Calculated properties

According to r²SCAN, a freestanding 1.33-nm-diameter nanowire oriented along the [111] direction of AlRh [Pm3̄m, no. 221] (longitudinal transport at 300 K, one 54-atom Al₂₇Rh₂₇ unit per period) (remark: not checked against measurements) has a ballistic conductance of 6.34 G₀, a ballistic conductance per unit cross-sectional area of 0.356 ×10¹⁵ S/m², a bulk-normalized ballistic conductance per area of 0.850 and a fraction of bulk conductivity at the same constant scattering time of 0.277.
According to r2SCAN ΔSCF, a Ga atom (neighbours O at 1.88, 1.88, 1.93 and 1.97 Å; H at 1.69 Å; nearest metal Ga at 2.79 Å; 1.69 Å from the defect) at interstitial H (charge -1; as H on metal; nearest metals Ga at 1.7 Å, Ga at 1.8 Å, Ga at 2.3 Å, Ga at 2.8 Å and In at 3.3 Å) in amorphous In-Ga oxide (In:Ga = 1:5) (remark: not checked against measurements; a learned potential made the glass; usually not the lowest form at this charge; without the cell's charged background, about 0.2 eV higher per unit of positive charge) has a core-electron binding energy shift ΔCEBE of Ga 2p from the Ga mean in the defect-free film of -0.43 eV.
According to r2SCAN on r2SCAN+rVV10 geometries, the reaction Si-C + H2 → Si-H + H-C of one molecule with one Si-C bond in amorphous Si₄₀C₄₄H₆₀ (SiC:H, [H] = 42 at.%) (at the bond with the most stable TS found) (remark: barely checked against measurements; the glass is a bond-switching model; probably about 0.2 eV too low, to judge by coupled cluster on molecules) has an E_act with respect to the molecule's most favorable state next to the bond of 1.16 eV.
According to r2SCAN + T-matrix and Boltzmann transport, a substitutional vanadium impurity at the silicon site in zincblende SiC (q = +1, n_def = 1 × 10²⁰ cm⁻³, no scattering by free carriers) (remark: this method missed its lab check on dopants that give free carriers) has an average phonon-defect relaxation rate 1/τ at 2 THz, mass mismatch only of 0.047 ns⁻¹, an average phonon-defect relaxation rate 1/τ at 3 THz, mass mismatch only of 0.28 ns⁻¹, an average phonon-defect relaxation rate 1/τ at 4 THz, mass mismatch only of 1.1 ns⁻¹, an average phonon-defect relaxation rate 1/τ at 6 THz, mass mismatch only of 12 ns⁻¹, an average phonon-defect relaxation rate 1/τ at 8 THz, mass mismatch only of 73 ns⁻¹ and an average phonon-defect relaxation rate 1/τ at 12 THz, mass mismatch only of 36 ns⁻¹.
At the ωB97M-V//ωB97X-D3(BJ) level, the gas-phase dissociative electron attachment e⁻ + AlH3(NHMe2) → AlH3⁻ + HNMe2 (remark: not checked against measurements) shows a minimum energy thermochemically required for the reaction at 0 K of 1.09 eV.
According to HSE06, an N vacancy near the interface of Al₀.₂₅Ga₀.₇₅N strained in-plane to the GaN(0001) lattice (1.6 Å into the Al0.25Ga0.75N from interface 2, the N face, (000-1), of GaN against Al0.25Ga0.75N, at a site bonded to 1 Al + 3 Ga) (remark: one site in one model) has a spin-only total magnetic moment of the supercell, charge state +1 of 0.00 μB and a closest Ga–Ga distance across the vacancy at charge +1 of 3.16 angstrom.
At the GGA-PBEsol level, vacancy-compensated Cd-doped Pca2₁ Hf₀.₅Zr₀.₅O₂, Cd on 3.12% of cation sites and vacancies on 1.56% of O sites (zero stress, single Zr₁₆Hf₁₅CdO₆₃ SQS, single domain, axis 1 ∥ long axis, axis 3 ∥ P (fluorite reference)) (remark: not checked against measurements) shows a piezoelectric coefficient d33 of -1.9 pm/V, a piezoelectric coefficient d31 of -1.9 pm/V, a piezoelectric coefficient d32 of -2.8 pm/V, a piezoelectric coefficient d15 of -2.2 pm/V, a piezoelectric coefficient d24 of 8.5 pm/V and an effective piezoelectric coefficient d33,f of a clamped film along c of -3.42 pm/V.
At the r2SCAN+rVV10 level, HBr/m-ZrO₂(1̄11) at a coverage of 10.5 HBr per nm², starting from the clean surface (1.33 nm² slab cell) (remark: a rebuilt layer, which a real surface needn't reach) shows a pre-modification mean Bader charge, lifted surface Zr bonded to 2 added Br of 2.65 e, an average Bader charge after modification on lifted surface Zr bonded to 2 added Br of 2.54 e, an average length on the unmodified surface of the back bonds to O that stay intact, for surface Zr later lifted and bonded to 2 added Br of 2.086 angstrom and an average post-modification Zr–O bond distance over the unbroken backbonds of lifted surface Zr coordinated to 2 added Br of 2.139 angstrom.
At the GGA-PBEsol level, wurtzite Al0.67Sc0.33N with Ti on 8.33% of the cation sites and C on 8.33% of the anion sites (stress-free, one quasi-random Al28Sc16Ti4C4N44 cell, single domain) (remark: the same calculation in r2SCAN+rVV10 missed its lab check) shows a piezoelectric coefficient d33 of 47.8 pm/V, a piezoelectric coefficient d31 of -16.2 pm/V, a piezoelectric coefficient d15 of -1.7 pm/V and an effective piezoelectric coefficient d33,f of a clamped film along c of 20.11 pm/V.
At the HSE06 on r2SCAN geometries level, an O atom (bonded to 2 In and 1 Ga at 1.82 to 2.13 Å) in amorphous In-Ga-Zn oxide (In:Ga:Zn = 3:1:1) (defect-free, quenched sample 4) (remark: such values missed their lab check; a learned potential made the glass) shows a C_Q(¹⁷O) of 5.36 MHz.
At the CCSD(T) with measured sublimation enthalpies level, the reaction MoO2F2(g) + 3/2 N2H4(g) → Mo(s) + 3/2 N2(g) + 2 H2O(g) + 2 HF(g) shows a reaction enthalpy ΔH at T = 298 K of -2.36 eV.
At the ωB97M-V//r2SCAN+rVV10 level, the ligand transfer Cl* + H(Me2amd) → Me2amd* + HCl (Me2amd = N,N'-dimethylacetamidinate), which hands Me2amd to a top Mg atom (originally bonded to 5 Cl) on (101̄4)-oriented MgCl₂ surface (1.56 nm² slab cell) (remark: not checked against measurements; the product has a lower form) shows an energy of reaction between the separated reactants and the separated products of 0.96 eV and a desorption energy of the volatile product of 0.63 eV.
At the PBE0-D3(BJ) level, the gas-phase reaction AsH3 → AsH2 + H shows a bond dissociation energy at 298 K (as an enthalpy) of 300.9 kJ/mol and a reaction entropy change at 298 K, 1 bar of 117 J/(mol K).
According to LAK on r2SCAN geometries, an O atom (bonded to 2 In and 1 Ga; 4.00 Å from the defect) at an O vacancy (charge 0; the missing O was bonded to 1 In and 2 Ga; nearest metals Ga at 1.5 Å, In at 1.9 Å, Ga at 2.7 Å, Zn at 3.2 Å and Zn at 3.3 Å) in amorphous InGaZnO4 of low density (4.75 g/cm³) (remark: such values missed their lab check; a learned potential made the glass) has a C_Q(¹⁷O) of 4.04 MHz.
At the r2SCAN-D4//ωB97X-D3(BJ) level, dissociative electron attachment to gas-phase FeF(CO) yielding Fe(CO)⁻ + F (remark: not checked against measurements) shows a minimum energy thermochemically required for the reaction at 0 K of 4.86 eV.
According to HSE06-D3(BJ)//r2SCAN+rVV10, the reaction O-[C4H12NSi]* + Hf(NEtMe)4 → O-Hf(NEtMe)3* + [C4H12NSi]NEtMe (Hf(NEtMe)4 = tetrakis(ethylmethylamido)hafnium) at a full inhibitor layer of bis(dimethylamino)dimethylsilane (bound by SiMe2(NMe2)2 + H* → SiC4H12N* + C2H7N; 1.7 per nm²) on OH-terminated amorphous HfO₂ (6.7 OH nm⁻²) (in-plane cell area 1.19 nm²) (remark: not checked against measurements; one patch of a glass that a learned potential made; other bonds change too) has a reaction energy to the adsorbed products, relative to the separated reactants of 0.12 eV and an E(separated products) − E(separated reactants) of -0.67 eV.
At the harmonic transition-state theory on RPBE//rev-vdW-DF2 level, SiI₃CH₃(a) → CH₃(a) + SiI₃(a) at the Si-terminated MoSi₂(112) surface, tetragonal polymorph (remark: the surface itself rearranges; only an estimate, as no saddle converged; further bonds break past the saddle) shows a log10 of the reverse rate constant in s⁻¹ at 300 °C, per site at unit coverages of -4.3 and a log10 of the reactive uptake coefficient per gas-surface collision at T = 300 °C of -13.7.
According to r²SCAN, a Zn atom (bonded to 4 O; 2.64 Å from the defect) (the higher in coupling of 2 such) at interstitial H (charge +1; as a hydroxyl; nearest metals Zn at 2.5 Å, Zn at 2.5 Å, Zn at 2.6 Å, Zn at 2.6 Å and Zn at 2.6 Å) in amorphous oxide of In and Zn in the atomic ratio 1:3 (remark: such values missed their lab check; a learned potential made the glass; includes a lasting rearrangement of the glass) has a QCC C_Q for Zn-67 of 18.8 MHz and a η (EFG) of 0.17.
At the HSE06 + Boltzmann transport with a constant mean free path level, ZnIr₅Mg₂B₂ [P4/mbm, no. 127] (structure optimized with r2SCAN) (remark: not checked against measurements) shows a transverse ordinary magnetoresistance Δρ/ρ_0 (three-axis mean, B × mean free path = 100 T·nm) of 5.2 %, a transverse ordinary magnetoresistance Δρ/ρ_0 (three-axis mean, B × mean free path = 1000 T·nm) of 120 %, a longitudinal orbital MR (three-axis average, field × mean free path = 100 T nm) of 4.2 % and a longitudinal orbital MR (three-axis average, field × mean free path = 1000 T nm) of 74 %.
At the transition-state theory on optB88-vdW//r2SCAN+rVV10 level, HfCl4 adsorbed on a full inhibitor layer of hexanethiol (bound by HexSH → C6H13S* + ½ H2; 6.1 per nm²) on clean tungsten (110) surface (at a gas pressure of 10 Pa, in a 1.48 nm² simulation cell) (remark: not checked against measurements; with estimated vibrations) shows a log10(θ) at adsorption-desorption equilibrium for the intact molecule, 250 °C, reactions ignored of -10.2.
According to r2SCAN+rVV10, vacancy-compensated Ca-doped Pca2₁ ZrO₂, Ca on 3.12% of cation sites and vacancies on 1.56% of O sites (film orientation (001), biaxial strain -2%, alloy model: one Zr₃₁CaO₆₃ SQS, domain state: single, tensor axes: 1 = long axis, 3 = P direction from the fluorite reference) (remark: functionals disagree widely) has a frozen-ion piezoelectric stress coefficient e33 of 0.65 C/m² and an internal-strain part of the piezoelectric stress constant e33 of -1.53 C/m².
According to harmonic transition-state theory on optB88-vdW//rev-vdW-DF2, C₂H₄(ads) → CH₂CH(ads) + H(ads) on CoSi₂(110) with mixed Co/Si termination (remark: the same calculation in rev-vdW-DF2 missed its lab check on barriers) has a log10 of the forward rate constant in s⁻¹ at 200 °C of 0.1, a log10 of the forward rate constant in s⁻¹ at 300 °C of 2.3, a log10 of the forward rate constant in s⁻¹ at 400 °C of 3.9, a log10 of the reverse rate constant in s⁻¹ at 300 °C, per site at unit coverages of 5.1 and a log10 of the reactive uptake coefficient per gas-surface collision at T = 300 °C of -2.2.
At the detailed balance with unit sticking on r2SCAN+rVV10//rev-vdW-DF2 level, SiH₃OCH₃ on Si-terminated TaSi₂(101̄2) (remark: the same calculation in rev-vdW-DF2 missed its lab check on binding energies) shows a desorption rate constant at 200 °C, log10(k/s⁻¹) of 4.0, a desorption rate constant at 300 °C, log10(k/s⁻¹) of 6.3 and a desorption rate constant at 400 °C, log10(k/s⁻¹) of 7.9.
At the ωB97X-D3(BJ) level, gaseous SnOBr⁺ (singlet, rearranged, cation of: bromooxotin) shows a zero-point energy of 0.087 eV.
At the GGA-PBEsol level, a substitutional tantalum dopant in Ni shows a solute local moment of -0.2 μB and a change in total magnetic moment due to the defect of -5.0 μB.
According to RPBE ΔSCF on r2SCAN+rVV10 geometries, a surface Al atom (bonded to 6 Ru and 3 Al, and to Cl of the adsorbate; level with the adsorbate-free surface's top heavy atom) beside reacted HCl (split into Cl (on Al and Ru) and H (on Ru)) on bare RuAl (110) substrate (coverage = 1.00/nm2) (remark: its lab check passed, but had no case like this; its calibration, in a metal, may not carry over; other products may be lower) has an Al 2p3/2 BE (vs. E_F, one-point calibration to experiment) of 72.35 eV.
At the r2SCAN+rVV10 level, the etch step *NH2 + *NH → *N + NH3(g) (NH3 forming from NH2 and a neighbouring NH; once the site has reacted with 3 HCl) on adsorbate-free TiN(100) (1.16 nm² slab cell) (remark: its electronic state is in doubt; the initial surface may have a lower form; the saddle covers only a later part of the step) shows a zero-point energy correction to the activation barrier, measured from the initial state of the path of -0.09 eV.
According to GGA-PBEsol, one adsorbed Rh atom at an A-type step (square microfacet) of Rh(111) with an alternating Rh–Ni step edge (remark: the added element's arrangement is assumed) has an energy change on moving from the terrace to the foot of the step of -1.191 eV.
According to LAK on r2SCAN geometries, a Ga atom (bonded to 4 O; 3.27 Å from the defect) at interstitial H (charge +1; as a hydroxyl; nearest metals Zn at 2.3 Å, Ga at 2.4 Å, Ga at 2.8 Å, Zn at 3.0 Å and Zn at 3.1 Å) in amorphous oxide of Ga and Zn in the atomic ratio 1:2 (remark: such values missed their lab check; a learned potential made the glass; includes a lasting rearrangement of the glass) has a ⁷¹Ga C_Q of -20.4 MHz.
At the LAK level, interstitial O in a stack of monoclinic HfO2(010) between W(110) electrodes with 5.6 more O per nm² (1.5 Å from the terminating plane of the electrode at interface 1, density per area 9.4×10¹³ cm⁻²) (remark: one site in one model; not checked against measurements) shows an E_f at the electrode's E_F (O₂ molecule reference) of -3.91 eV.
According to r²SCAN, an O₂_i molecule in a-In-Ga-Zn-O at an In:Ga:Zn atomic ratio of 2:1:1 (site by a void, relaxed structure for q = 0: triplet O₂, zero metal coordination on each O) (remark: a learned potential made the glass; not checked against measurements, and a related check on crystals missed; one site in one model) has a (1−/0) charge transition level below the CBM of 0.16 eV.
According to HSE06-D3(BJ)//r2SCAN+rVV10, the reaction Ga* + 3 F* + 2 Ga(NMe2)3(g) → Ga vacancy + 3 GaF(NMe2)2(g) at a top Ga atom (originally bonded to 3 F and 2 O) on fluorinated β-Ga2O3(010), with 11.6 F per nm² (1.37 nm² cell) (remark: r2SCAN+rVV10 missed its lab check on which materials etch; the surface is metastable, as it has a lower form) has an overall reaction energy per atom removed of 3.66 eV.